Crystal  Space group  System  Method  Result
SrAuP  I-4m2, No. 119  -  GGA-PBEsol  D(E) averaged from about 0.2 eV below to about 0.2 eV above E<sub>F</sub> 0.199 states/eV per atom; G<sub>H</sub> 34.87 GPa; Young's modulus E in the Hill approximation 90.57 GPa; elastic constant C<sub>11</sub> 124.7 GPa; elastic constant C<sub>12</sub> 39.56 GPa; elastic constant C<sub>13</sub> 49.04 GPa
palmierite-type Sr<sub>3</sub>V<sub>2</sub>O<sub>8</sub>  -  cerium-for-vanadium substitution (Ce<sub>V</sub>), 1 out of 4  r2SCAN meta-GGA  substitutional energy 3.46 eV